Simulation summary

formula, symmetry, system, functional, remark, result
an adlayer of MeCp on Al/Sc-terminated Al3Sc(111), -, 1.16 nm² cell, rev-vdW-DF2, the surface itself rearranges, electron work function at a surface coverage of 3.4 nm⁻² 3.43 eV; layer-averaged Bader charge of the adsorbates at a surface density of 3.4 nm⁻² -0.78 e
pair of neutral Te and Xe atoms in vacuum, -, "spin-polarized (unrestricted), lowest state found", scalar-relativistic CCSD(T), unlike r2SCAN's, net number of unpaired spins at a separation of 0.9 Å 2
the gas-phase reaction CoCp(CO)(CNMe) → CoCp(CNMe) + CO, -, CNMe: methyl isocyanide, a collision-limit estimate on PBE0-D3(BJ), not checked against measurements, common logarithm of an upper bound on the high-pressure-limit rate constant in s⁻¹ at 200 °C 3.8; common logarithm of an upper bound on the high-pressure-limit rate constant in s⁻¹ at 300 °C 6.3; common logarithm of an upper bound on the high-pressure-limit rate constant in s⁻¹ at 400 °C 8.1
Si₀.₅Ge₀.₅(100)-(2×1):H (one H per dimer atom), -, "etch step (*Ge)(*GeH)(*Si)Si(OH) + H2O(g) → (*GeH)(*Si)Si(OH)2 + *GeH (H2O breaking the Si-Ge back bond), Si site with initial bond lengths Si–O 1.66 Å, Si–Si 2.36 Å, Si–Ge 2.40 and 2.47 Å, cleavage of the 2.40 Å bond, 1.22 nm² surface cell", HSE06-D3(BJ)//r2SCAN+rVV10, "its k-points omit Γ, so the gap may be too wide; one random arrangement of the alloy", "calculated initial thin-slab band gap including surface states 2.02 eV; vacuum-referenced highest occupied eigenvalue of the slab prior to the step -5.15 eV; LUMO level of the slab before the etch step (E_vac = 0) -3.13 eV; calculated thin-slab bandgap (transition state, surface states included) 1.85 eV; calculated E_g of the thin slab with adsorbed products, surface states included 2.15 eV"
a-In-Ga-O (cation ratio In:Ga = 1:5), -, "Ga atom (bonded to 4 O; 3.81 Å from the defect) at interstitial H (charge -1; as a hydroxyl; nearest metals Ga at 2.6 Å, Ga at 2.6 Å, In at 2.8 Å, Ga at 3.1 Å and Ga at 3.1 Å)", LAK on r2SCAN geometries, "such values missed their lab check; a learned potential made the glass; metals trap two of the electrons, and in HSE06 such forms are almost never as stable as charge +1", ⁷¹Ga quadrupole coupling C_Q (eQV_zz/h) -19.7 MHz
amorphous HfO2 with 6.7 F per nm², -, "ligand transfer F* + Hacac → acac* + HF, which hands acac to a top Hf atom (originally bonded to 5 F and 1 O), 1.19 nm² cell", rev-vdW-DF2//r2SCAN+rVV10, "r2SCAN+rVV10 missed its lab check on barriers; a higher saddle may lie on the way; one patch of a glass that a learned potential made; the barrier may be largely the molecule's release from another site; the product has a lower form; the saddle may be that of another motion; the surface is metastable, as it has a lower form", "effective activation energy E_a,eff (largest uphill climb from any state to a later one, desorption included) 1.74 eV"
C, Fd-3m, "Cᵢ-Cᵢ pair, charge +1, spin 1/2, about C2h symmetry, nucleus: C with 4 C at 1.55 to 1.65 Å, 2.4 Å from the atom with the most spin, mean of 2 alike", PBEsol on HSE06 geometries, not a gapped ground state in this method, isotropic ¹³C hyperfine coupling constant 28.2 MHz; anisotropic ¹³C HFC A_aniso (A∥ = A_iso + 2A_aniso) 0.97 MHz; spin density integrated over the atom's Voronoi cell 0.012 electrons
hexagonal La₂O₃, -, "V_La-Hᵢ pair, ground-state structure at each charge state q", DD-r2SCAN, the pair may not be bound; not checked against measurements, transition level (2-/4-) above E_v 4.60 eV; pressure coefficient of the energy separation from the VBM up to the (-2/-4) level 36 meV/GPa; ∂(E_CBM − ε(-2/-4))/∂P -33 meV/GPa
gas-phase ligand exchange Ir(acac)(CO)2 + AlI3 → IrI(CO)2 + Al(acac)I2, -, acac: acetylacetonate, ωB97M-V//ωB97X-D3(BJ), not checked against measurements; one step's saddle wasn't found in DFT, "TS enthalpy at 298 K relative to separated reactants (singlet pathway, step 1 of 2) -94.4 kJ/mol"
pair of neutral He and Cd atoms in vacuum, -, "spin-polarized (unrestricted), lowest state found", scalar-relativistic r2SCAN, -, S² expectation value at an internuclear distance of 0.3 Å 2.00; S² expectation value at an internuclear distance of 0.35 Å 0.00; S² expectation value at an internuclear distance of 0.4 Å 0.00; S² expectation value at an internuclear distance of 0.45 Å 0.00; S² expectation value at an internuclear distance of 0.5 Å 0.00; S² expectation value at an internuclear distance of 0.6 Å 0.00
GaSb, F-43m, "Sb vacancy at the intrinsic stacking fault on (111), net charge +1 e", HSE06 on r2SCAN geometries, not checked against measurements, "dopant segregation energy at the site closest to the fault plane, taken from the side of the polar fault with the lower dopant energy, negative values meaning segregation is favored -0.052 eV"
a-In-Zn-O (cation ratio In:Zn = 5:1), -, "In atom (neighbours O at 2.06, 2.09, 2.13, 2.16 and 2.35 Å; nearest metal In at 3.24 Å; 2.16 Å from the defect) at an O vacancy (charge +1; the missing O was bonded to 3 In; nearest metals In at 1.8 Å, In at 2.0 Å, In at 2.2 Å, In at 3.6 Å and In at 3.6 Å)", HSE06 on r2SCAN geometries, not checked against measurements; a learned potential made the glass; this method's Ga and In couplings were 30 to 70% too small in two measured radicals; the isotropic part lacks core polarization; this form is never the stable one in HSE06, isotropic hyperfine interaction with the indium-115 nucleus -1.0 MHz; ¹¹⁵In hyperfine interaction along the principal axis of weakest coupling -15.5 MHz; ¹¹⁵In A-tensor principal value (middle by absolute value) -19.7 MHz; largest-magnitude principal value of the ¹¹⁵In hyperfine tensor 32.3 MHz
complex of one oxygen vacancy and 2 hydrogen atoms near the a-Al₂O₃/a-InGaZnO₄ interface, -, at a depth of 1.2 Å in amorphous Al₂O₃ from interface 1, HSE06 hybrid DFT, one site in one model, net spin magnetic moment in charge state 0 0.00 μB
polycrystalline fluorite CoSi2 interconnect line with a 1 nm nonconducting liner, -, "2:1 depth:width trench, 295 K, diffuse surface scattering, grain length = wire width", LAK + a Boltzmann-Landauer line model, "not checked against measurements; some of the line model's inputs missed their lab checks; the grain boundaries' resistance may not be converged; a grain boundary is taken without spin, though a magnetic state lies lower; the grain boundaries' resistance may depend on the cell", normalized line resistance R/L for a 8 nm trench width 6890 Ω/μm; normalized line resistance R/L for a 10 nm trench width 3230 Ω/μm; normalized line resistance R/L for a 15 nm trench width 905 Ω/μm; normalized line resistance R/L for a 20 nm trench width 391 Ω/μm; normalized line resistance R/L for a 50 nm trench width 34.9 Ω/μm; normalized line resistance R/L for a 12 nm trench width 1800 Ω/μm
fluorinated α-Al₂O₃(0001) (15.3 bridging F/nm²) with adsorbed CF, -, "coverage 0.73 per nm², reacted: CF2 (with F from the surface, on Al)", r2SCAN+rVV10, not checked against measurements; other products may be lower, "ΔE_ads, reactive, from the gas phase (exothermic < 0) -0.24 eV"
α-quartz SiO2, P3221, "N on O's site, charge +1, spin 1, about C1 symmetry, nucleus: O with 2 Si at 1.58 to 1.63 Å, 2.67 Å from the atom with the most spin", r2SCAN on HSE06 geometries, "HSE06, which gave the structure, may spread the hole too far", C_Q(¹⁷O) -5.01 MHz; spin density integrated over the atom's Voronoi cell 0.051 electrons
an isolated pair of neutral K and Co atoms, -, "lowest electronic state found, spin-unrestricted", scalar-relativistic r2SCAN, -, net number of unpaired spins at a separation of 0.5 Å 2; net number of unpaired spins at a separation of 0.6 Å 0.00; net number of unpaired spins at a separation of 0.7 Å 0.00; net number of unpaired spins at a separation of 0.8 Å 0.00; net number of unpaired spins at a separation of 0.9 Å 0.00; net number of unpaired spins at a separation of 1 Å 0.00
the reaction CHNH* → CH* + NH* on Ni/Si-terminated NiSi(111), -, -, RPBE//rev-vdW-DF2, -, activation energy from the adsorbed reactant 1.06 eV
gas-phase dissociative electron attachment e⁻ + Ga(NMe2)2 → Ga(NMe2) + NMe2⁻, -, -, B2GP-PLYP-D3(BJ)//ωB97X-D3(BJ), not checked against measurements, thermochemical reaction threshold ΔE(0 K) 0.61 eV
filled skutterudite Co₄SnSb₁₂, -, crystal structure from r2SCAN, HSE06 + Boltzmann transport with a constant mean free path, the same calculation in r2SCAN missed its lab check, apparent Hall density at T = 295 K based on the magnitude of the average R_H 1.66 ×10²² cm⁻³; μ_H(295 K) per nm of mean free path 1.38 cm2/V·s
bare Cu(111), -, "reaction HfCp(NMe2)3 → C11H22HfN3* + H* (by C-H scission; HfCp(NMe2)3 = (cyclopentadienyl)tris(dimethylamido)hafnium) at a full inhibitor layer of acetic acid (bound by AcOH → C2H3O2* + ½ H2; 6.7 per nm²), less one molecule per cell,, 1.48 nm² cell", optB88-vdW//r2SCAN+rVV10, "not checked against measurements; a product has no bond to the surface, and might desorb", "reaction energy with the products still adsorbed, referenced to the separated reactants 0.01 eV"
reaction Ru(EtCp)2* → Ru(EtCp)* + (EtCp)* on Ru(0001) precovered with 3.8 NH per nm², -, lateral cell area: 1.59 nm², harmonic transition-state theory on optB88-vdW//rev-vdW-DF2, "the same calculation in rev-vdW-DF2 missed its lab check on clean surfaces' barriers; a lower path, on which other bonds change too, may exist; the path may rise further; only an estimate, as no saddle converged; may be too fast, as any rise to the separated fragments isn't counted", "decadic logarithm of the forward rate coefficient in s⁻¹ at 200 °C -6.2; decadic logarithm of the forward rate coefficient in s⁻¹ at 300 °C -2.7; decadic logarithm of the forward rate coefficient in s⁻¹ at 400 °C -0.3; log10 γ (reaction probability per gas-phase collision with the surface, no blocking by the layer, 300 °C) -11.2"
reaction Hacac* → acac* + H* on Al/Rh-terminated RhAl(110), -, "Hacac: acetylacetone (enol), acac: acetylacetonate", harmonic transition-state theory on r2SCAN+rVV10//rev-vdW-DF2, the same calculation in rev-vdW-DF2 missed its lab check on barriers, "decadic logarithm of the forward rate coefficient in s⁻¹ at 200 °C 10.6; decadic logarithm of the forward rate coefficient in s⁻¹ at 300 °C 11.2; decadic logarithm of the forward rate coefficient in s⁻¹ at 400 °C 11.5; log10 of the reverse reaction rate per site in s⁻¹ at unit coverages and 300 °C 3.4; log10 γ at 300 °C, γ = reaction probability per gas-surface collision 0.0"
gas-phase reaction AlMe2(CF3) → AlMe(CF3) + Me, -, -, ωB97M-V//PBE0-D3(BJ) in PySCF, not checked against measurements, bond dissociation enthalpy at 298 K 359.4 kJ/mol
a shorted capacitor of tetragonal (P4mm) PbTiO3 (001) between Pt(001) electrodes, -, "17 cation planes thick, ending in PbO, fcc Pt strained to fit the film, abrupt single-domain model", RPBE on r2SCAN+rVV10 geometries, not checked against measurements, out-of-plane electric field in the film (negative when opposite to the polarization) -1.2 MV/cm
amorphous InGaZnO4 (cooled at 270 K/ps), -, "In atom (bonded to 5 O; to 6 O without the defect; 2.37 Å from the defect) at an O vacancy (charge +2; the missing O was bonded to 1 In, 1 Ga and 2 Zn; nearest metals In at 2.4 Å, Zn at 2.4 Å, Ga at 2.6 Å, Zn at 3.0 Å and Zn at 3.2 Å)", r2SCAN meta-GGA, "such values missed their lab check, which had only other elements; a learned potential made the glass", QCC C_Q for In-115 324 MHz; η_Q 0.65
amorphous phase of In-Ga-Zn-O with 1:2:1 cation stoichiometry, -, "Zn atom (bonded to 3 O; to 4 O without the defect; 2.89 Å from the defect) at interstitial H (charge -1; as a hydroxyl; nearest metals Ga at 2.4 Å, Zn at 2.5 Å, Zn at 2.5 Å, In at 2.6 Å and Ga at 2.8 Å)", r2SCAN meta-GGA, "such values missed their lab check; a learned potential made the glass; metals trap two of the electrons, and in HSE06 such forms are almost never as stable as charge +1", C_Q(⁶⁷Zn) 17.8 MHz; η_Q 0.82
first transition state in the aqueous cleavage of the Si-N bond of SiF2-NH in the ring SiF2NH(SiH2NH)2 (a cluster model of silicon nitride) by F⁻, -, "3 further explicit waters, etchant at 1 mol/L, associative path; at this point: Si-O forms and H transfer", ωB97M-V/SMD//B3LYP-D4, -, Wiberg index of the scissile Si–N bond to the leaving group 0.77; charge of the central Si in Knizia's intrinsic atomic orbital scheme 1.92 e; leaving-nitrogen IAO charge -1.19 e; bond order (Wiberg) of the nascent Si–O bond 0.15
"single Ag atom on Se-deficient freestanding monolayer 1H-WSe₂, two neighbouring Se atoms removed from the top surface", -, transition state for permeation through the layer, r2SCAN+rVV10, -, E_def of the sheet 4.73 eV
CH₂NC(CH₃)NC adsorbed on the Ni(111) surface, -, -, RPBE//rev-vdW-DF2, the same calculation in rev-vdW-DF2 missed its lab check, "energy of formation from CH₄(g), NH₃(g) and H₂(g) 6.75 eV"
amorphous In-Ga-Zn oxide (In:Ga:Zn = 4:1:1), -, "Zn atom (neighbours O at 1.89, 1.94, 1.97 and 2.03 Å; nearest metal Zn at 2.88 Å), defect-free, quenched sample 2", LAK ΔSCF on r2SCAN geometries, not checked against measurements; a learned potential made the glass, Zn 2p core-level binding energy shift relative to the Zn average in the defect-free film -0.35 eV
gaseous MnS⁻, -, "septet, anion of: manganese monosulfide", r2SCAN-D4//ωB97X-D3(BJ), "the quintet is spin-contaminated, so the true gap may differ much; a ground state's spin is unsure", quintet electronic energy relative to the septet 0.34 eV